When one In atom on suspended single-layer 1H-WSe2 containing one W vacancy is calculated with rev-vdW-DF2 on r2SCAN+rVV10 geometries (remark: not checked against measurements; leaving the opening costs more), the permeation barrier across the sheet, referenced to the lowest-energy site is 1.35 eV. We ran HSE06+rVV10 on r2SCAN+rVV10 geometries on one tantalum atom on an unsupported 1T-SnS2 monolayer with two sulfur vacancies, one on each side, at the closest possible distance (remark: not checked against measurements; a lower state that displaces an atom of the sheet isn't counted) and found that its permeation barrier across the sheet, referenced to the lowest-energy site is 1.48 eV. When 1T-SnS2 monolayer, free-standing, with one top-side S point vacancy and one Zn atom is calculated with HSE06+rVV10 on r2SCAN+rVV10 geometries (remark: not checked against measurements; may not be converged; a lower state that displaces an atom of the sheet isn't counted), the permeation barrier across the sheet, referenced to the lowest-energy site is 1.64 eV. When one Mn atom on free-standing monolayer 1H-MoSe2 with a vacancy of one Mo and all its six Se neighbours is calculated with RPBE on r2SCAN+rVV10 geometries (remark: not checked against measurements; the empty opening is metastable; leaving the opening costs more; a lower state that displaces an atom of the sheet isn't counted), the permeation barrier across the sheet, referenced to the lowest-energy site is 0.38 eV. We ran rev-vdW-DF2 on r2SCAN+rVV10 geometries on single W atom on freestanding 1H-phase MoSe2 monolayer with both Se atoms removed from each of two neighbouring columns (remark: not checked against measurements; leaving the opening costs more; a lower state that displaces an atom of the sheet isn't counted) and found that its permeation barrier across the sheet, referenced to the lowest-energy site is 1.01 eV. We ran RPBE on r2SCAN+rVV10 geometries on one Ru atom on defect-free freestanding single-layer GaS (remark: not checked against measurements; the highest hop lies on one face, not in the crossing) and found that its permeation barrier across the sheet, referenced to the lowest-energy site is 3.11 eV. We ran HSE06+rVV10 on r2SCAN+rVV10 geometries on single Ru adatom on a free-standing pristine 1H-MoTe2 monolayer (remark: not checked against measurements) and found that its permeation barrier across the sheet, referenced to the lowest-energy site is 2.91 eV. We ran RPBE on r2SCAN+rVV10 geometries on a single Co atom on freestanding graphene with a double vacancy (remark: not checked against measurements; leaving the opening costs more; this method shows no barrier at that structure) and found that its permeation barrier across the sheet, referenced to the lowest-energy site is -0.39 eV.